Simulation summary

r²SCAN+D3(BJ) predicts that a (100) slab of Mg2CdZn2Se5 (Imm2) (film thickness 8.2 Å) (remark: doubtful: it includes the strain energy of another functional's geometry) has a surface energy of 0.56 J/m².
optB86b-vdW gives CuIrS2 (R-3m) (remark: doubtful: it includes the strain energy of another functional's geometry) a ΔHf of -0.35 eV atom⁻¹.
DFT-HSE06 gives SrWO4 (Cmc2_1) a calculated energy gap of 3.61 eV.
DFT-PBEsol predicts that Ba2AuO2I (R-3m) has a stiffness matrix element C33 of 64.90 GPa, a stiffness matrix element C44 of 12.12 GPa, a polycrystalline Poisson's ratio ν (Hill average) of 0.355, a longitudinal sound velocity vl (polycrystalline) of 3.122 km/s, a polycrystalline shear wave velocity of 1.480 km/s and a Debye temperature (elastic) of 163.7 K.
DFT-r2SCAN gives a film, in (110) orientation, of MnAl4 (thickness ≈ 9 Å, indexed as {210} in the underlying cubic cell, Tl substituted for the outermost Al) (remark: doubtful) a WF of 4.02 eV.
DFT-r2SCAN predicts that a (11-20) slab of Pt2PdNi4 (R3m) (film thickness 5.3 Å) has a mean density of states in a window of roughly ±0.2 eV centred on EF of 0.677 states/eV per atom, a spin polarization ratio near the Fermi energy of -42.91 % and a largest on-site spin moment of 1.272 Bohr magnetons.
DFT-HSE06 predicts that Li substituting for Hg (site 3 of 4) in Hg4Zn3Se2Te5 (Cm) (1 in 12) has a calculated maximum gap around the Fermi energy of 0.339 eV and a calculated highest occupied to lowest unoccupied eigenvalue gap of 0.000 eV.
MACE-MPA-0+D3(BJ) (machine-learned potential) gives the (11-20) surface of ZnSiO3 (R3m) (6.3 Å film) a surface energy of -0.03 J/m².
DFT-HSE06 gives the neutral vanadium vacancy (14-fold site) in V4W3Cr (P4/mmm) (periodic cell with 32 atoms) a mean density of states in a window of roughly ±0.4 eV centred on EF of 0.730 states/eV per atom.
DFT-HSE06 predicts that Cd4HgZn3Se8 (P3m1) has a calculated maximum gap around the Fermi energy of 1.115 eV and a calculated highest occupied to lowest unoccupied eigenvalue gap of 1.115 eV.
DFT-r2SCAN predicts that a substitutional Bi impurity at the Sn site (6-fold site) in SrSn2Te3 (Pmc2_1) (substitution level 1/8) has an energy of substitution of 0.82 eV.
DFT-r2SCAN gives a substitutional P impurity at the S site (3-fold site) in CoS2Cl2 (C2/m) (substitution level 1/12) a calculated maximum gap around the Fermi energy of 0.410 eV and a calculated highest occupied to lowest unoccupied eigenvalue gap of 0.410 eV.